Q: What does DFT-PBEsol give for the band of the C-C stretch of CH bonded to two C and Ru (mixed with the bend of CH bonded to two C and Ru; the 2nd highest in wavenumber of 4 such; 2 modes per cell) at the reacting site after the step RuCp2 → Ru(C5H5)* + C5H5* on Ru(0001), with a quarter layer of O in hcp hollows (2×2) (1.0 nm² cell) (remark: such values missed their lab check in r2SCAN+rVV10; the product may have lower forms)?
A: The harmonic wavenumber (intensity-weighted mean) is 1285 cm-1.

Q: What does transition-state theory on rev-vdW-DF2//r2SCAN+rVV10 give for the etch step (*O)3Si(NH2) + H2O(g) → (*O)2Si(NH2)(OH) + *OH (H2O breaking the Si-O back bond) on α-cristobalite SiO₂(101) with 4.9 NH₂ per nm² (1.63 nm² slab model) (remark: r2SCAN+rVV10 missed its lab check on barriers; the surface is metastable, as it has a lower form)?
A: The log10 of the rate of crossing the barrier in s⁻¹ (from the gas at 1 Torr, per free site, 25 °C) is -16.1, the log10 of the rate of crossing the barrier in s⁻¹ (from the gas at 1 Torr, per free site, 250 °C) is -8.4, the log10 of the rate of crossing the barrier in s⁻¹ (from the gas at 1 Torr, per free site, 600 °C) is -4.3, the log10 of the rate constant of crossing the barrier in s⁻¹ (from the adsorbed state, 25 °C) is -13.2, the log10 of the rate constant of crossing the barrier in s⁻¹ (from the adsorbed state, 250 °C) is -2.6 and the log10 of the rate constant of crossing the barrier in s⁻¹ (from the adsorbed state, 600 °C) is 2.9.

Q: What does PBEsol on r2SCAN geometries give for substitutional La on the Ta site in amorphous Ni₅₀Ta₅₀ (mean value over the sites sampled) (remark: not checked against measurements; a learned potential made the glass; only 2 sites gave a value)?
A: The substitution energy (against bulk La and bulk Ta) is 2.32 eV.

Q: What does DFT-r2SCAN give for NaCl (Fm3̄m, cubic) (under uniaxial tension along [111], all other stress components relaxed) (remark: not checked against measurements; approximate; only a few wavevectors were tested)?
A: The true stress at the first instability (an elastic one) is 8.24 GPa and the engineering tensile strain at the first instability is 22.4 %.

Q: What does DFT-PBEsol give for Ti at the Σ11 (332)[1-10] symmetric tilt grain boundary in fcc Cu (0.83 solute atoms per nm²) (remark: the same calculation in r2SCAN missed its lab check)?
A: The segregation energy from its most stable site in bulk Cu (negative if bound) (most stable site) is -0.32 eV.

Task: estimate the r2SCAN molecular dynamics result for one impact of a neutral 35 eV Ar atom on bare amorphous InGaZnO₄ (impacting along the normal, with in-plane distances of 0.86 Å from O (2.0 Å below the surface top) and 1.02 Å from Zn (2.0 Å below the surface top), at 0 K) (remark: not checked against measurements; one trajectory, not a mean; a learned potential made the glass).
Answer: kinetic energy of the reflected Ar 0.91 eV, share of its energy that the reflected Ar keeps 2.6 %, exit angle of the reflected Ar (from the normal) 31 degrees and scattering angle of the reflected Ar (from its incident direction) 149 degrees

Task: estimate the r2SCAN on r2SCAN+rVV10 geometries result for a surface Al atom (bonded to 9 Al, and to C of the adsorbate; 0.3 Å above the adsorbate-free surface's top heavy atom) beside intact adsorbed hexafluorobutadiene on clean (111) surface of aluminum (coverage 0.91 × 10¹⁴ cm⁻²) (remark: at best metastable, as a reacted form is lower).
Answer: Bader charge of Al (ground state) 0.75 e and Bader charge of Al (with the core hole, counting its charge) -0.60 e

Q: What does RPBE//r2SCAN+rVV10 give for the removal of one surface atom as NO(g) on initially clean cubic TaN(100) with 7.8 nm⁻² of N replaced, each by 2 O (A = 0.77 nm² per surface cell) (remark: not checked against measurements; a rebuilt layer, which a real surface needn't reach; an upper bound; r2SCAN+rVV10's magnetism here may be an artefact; the slab may be too thin; the starting surface has a lower form)?
A: The removal energy (at the easiest site found, with any ligands taken from the surface) is 8.08 eV.

Task: estimate the RPBE//rev-vdW-DF2 result for the reaction SiHCl3* → SiCl3* + H* on Si-terminated IrSi(011) (axes b < a < c) precovered with 7.6 Si per nm² (1.57 nm² cell) (remark: the reactant is unbound in this method, so this means little).
Answer: activation barrier from the adsorbed reactant 0.40 eV

Task: estimate the ωB97M-V/C-PCM//B3LYP-D4 result for the aqueous cleavage of the Si-O bond of SiF3-OZr(OH)3 (a cluster model of a silicate of Zr) by F⁻ (3 further explicit waters, etchant at 1 mol/L, associative path) (remark: this method missed its lab check; the change with temperature is unreliable; the metal has fewer neighbors than in many solids, so may react far more easily than its film; the metal may hold too few waters; forms with a further bridge, which can be much lower, were left out).
Answer: log10 of the Eyring rate per bond in s⁻¹ (80 °C, 1 mol/L of etchant) 6.6

Task: estimate the rev-vdW-DF2 result for an ordered monolayer of the amine C10H6F17N (R-NH2 → RNH2*, R = 1H,1H,2H,2H-perfluorodecyl) on pristine α-Al₂O₃(11̄02) (3.08 molecules/nm², 3 per cell).
Answer: number of gauche bonds in the tails 1 per cell, mean number of bonds to the surface 1 per molecule and mean bond length from the molecule's N to the surface's Al 2.02 Å

Q: What does rev-vdW-DF2 give for CH2CHCH adsorbed on Si-terminated NiSi2(111) precovered with 15.6 Si per nm² (1.15 nm² cell) (remark: the surface itself rearranges; the layer rearranges into a lower form than its reference)?
A: The net Bader charge on the adsorbate is -1.26 e, the work function change on adsorption is -0.56 eV and the highest harmonic wavenumber of the adsorbate is 3043 cm-1.